DFT results

## underdense amorphous InGaZnO$_4$ of density 5.53 g/cm³, O atom (bonded to 1 In, 1 Ga and 1 Zn; 2.40 Å from the defect) at an O vacancy holding one H (charge -1; as H on metal; the missing O was bonded to 3 In and 1 Ga; nearest metals Ga at 2.0 Å, In at 2.2 Å, In at 2.3 Å, In at 2.7 Å and In at 3.0 Å)
r2SCAN results
remark: not checked against measurements; a learned potential made the glass; metals trap two of the electrons, and in HSE06 such forms are almost never as stable as charge +1; without the cell's charged background, about 0.2 eV higher per unit of positive charge; with the core hole its sign may differ
initial-state ΔBE(O 1s) vs. the O mean in the defect-free film: -0.41 eV
ΔE$_B$(O 1s, initial state) with respect to the same site in the defect-free cell: -0.02 eV

## amorphous In$_2$O$_3$, O atom (bonded to 3 In; 3.62 Å from the defect) at an O vacancy holding one H (charge -1; as H on metal; the missing O was bonded to 3 In; nearest metals In at 1.8 Å, In at 1.9 Å, In at 2.2 Å, In at 3.5 Å and In at 3.5 Å)
r2SCAN results
remark: not checked against measurements; a learned potential made the glass; it may ionize in a larger cell; metals trap two of the electrons, and in HSE06 such forms are almost never as stable as charge +1; without the cell's charged background, about 0.2 eV higher per unit of positive charge; with the core hole its sign may differ
initial-state ΔBE(O 1s) vs. the O mean in the defect-free film: -0.07 eV
ΔE$_B$(O 1s, initial state) with respect to the same site in the defect-free cell: 0.01 eV

## In-Zn-O in the amorphous phase (In:Zn at. ratio 5:1), O atom (bonded to 3 In; 3.67 Å from the defect) at an O vacancy (charge 0; the missing O was bonded to 4 In; nearest metals In at 2.1 Å, In at 2.2 Å, In at 2.6 Å, In at 2.7 Å and Zn at 3.3 Å)
r2SCAN results
remark: not checked against measurements; a learned potential made the glass; the structure isn't a minimum in HSE06; with the core hole its sign may differ
initial-state ΔBE(O 1s) vs. the O mean in the defect-free film: -0.17 eV
ΔE$_B$(O 1s, initial state) with respect to the same site in the defect-free cell: 0.14 eV

## amorphous In-Ga-Zn oxide (In:Ga:Zn = 4:2:3), O atom (bonded to 1 Ga and 2 Zn; to 1 In, 1 Ga and 1 Zn without the defect; 2.73 Å from the defect) at an O vacancy (charge +2; the missing O was bonded to 2 In, 1 Ga and 1 Zn; nearest metals Zn at 2.0 Å, In at 2.2 Å, Ga at 2.3 Å, In at 2.6 Å and Zn at 3.1 Å)
r2SCAN results
remark: not checked against measurements; a learned potential made the glass; without the cell's charged background, about 0.2 eV higher per unit of positive charge; with the core hole its sign may differ
initial-state ΔBE(O 1s) vs. the O mean in the defect-free film: -0.49 eV
ΔE$_B$(O 1s, initial state) with respect to the same site in the defect-free cell: -0.22 eV

## In-Ga-O in the amorphous phase (In:Ga at. ratio 1:5), O atom (bonded to 3 Ga; 2.54 Å from the defect) at an O vacancy (charge +2; the missing O was bonded to 4 Ga; nearest metals Ga at 2.2 Å, Ga at 2.2 Å, Ga at 2.5 Å, Ga at 2.7 Å and Ga at 3.5 Å)
r2SCAN results
remark: not checked against measurements; a learned potential made the glass; without the cell's charged background, about 0.2 eV higher per unit of positive charge; with the core hole its sign may differ
initial-state ΔBE(O 1s) vs. the O mean in the defect-free film: -0.20 eV
ΔE$_B$(O 1s, initial state) with respect to the same site in the defect-free cell: 0.50 eV